Calculated properties

| Compound | Symmetry | Case | Theory | Remark | Energy of formation [eV] |
|---|---|---|---|---|---|
| Cu$_9$Ag$_2$Ca | C2/m, no. 12 | neutral Ag on the Cu site (site 1 of 3), 36-atom cell, from the pure elements | DFT (r2SCAN) | - | 0.4 |
| ordered Mg$_{0.875}$Zn$_{0.125}$ | P-6m2, no. 187 | neutral Zn on the Mg site (site 1 of 3), 48-atom cell, Zn-rich | SevenNet-0 (machine-learned potential) | - | 0.0 |
| CaMg5Se6 | C2/m | neutral Ca-on-Mg antisite (site 2 of 3), 36-atom cell, from the pure elements | MACE-MPA-0 (machine-learned potential) | - | -1.4 |
| Ni2Al9 | P21/c | neutral Ni vacancy, 44-atom cell, Al-rich | DFT (r2SCAN) | - | 0.7 |
| InRh$_2$U$_2$ | P4/mbm, no. 127 | neutral In vacancy, 30-atom cell, from the pure elements | DFT (r2SCAN) | doubtful: it includes the strain energy of another functional's geometry | 2.4 |
| Zn$_2$Ca$_5$Sb | Fmmm, no. 69 | neutral Zn vacancy (site 1 of 2), 32-atom cell, from the pure elements | DFT (LDA) | doubtful: it includes the strain energy of another functional's geometry | 0.9 |
| Co3NiSi2 | Pmn21 | neutral Si vacancy (next to 8 Co and 2 Ni), 24-atom cell, from the pure elements | hybrid DFT (HSE06) | doubtful: it includes the strain energy of another functional's geometry | 1.9 |
| Ru$_5$Nb$_3$B$_2$ | P4/mbm, no. 127 | neutral Ru vacancy (4-fold site), 40-atom cell, from the pure elements | r2SCAN+rVV10 | - | 2.9 |
| Sn$_2$SiGe$_3$ | P1, no. 1 | neutral Ge vacancy (site 2 of 6), 24-atom cell, from the pure elements | hybrid DFT (HSE06) | doubtful: it includes the strain energy of another functional's geometry | 2.3 |
| wattersite (Hg$_5$CrO$_6$) | - | neutral Hg vacancy (site 2 of 3), 24-atom cell, from the pure elements | DFT-PBEsol | - | 1.3 |
| Zn$_2$Cd$_3$S$_2$Te$_3$ | Cm, no. 8 | neutral H in an interstitial position, 30-atom cell, from the pure elements | DFT-PBEsol | - | 1.1 |
| NaHF2 | Pnnm | neutral Na vacancy, 32-atom cell, from the pure elements | DFT (LDA) | doubtful: it includes the strain energy of another functional's geometry | 7.4 |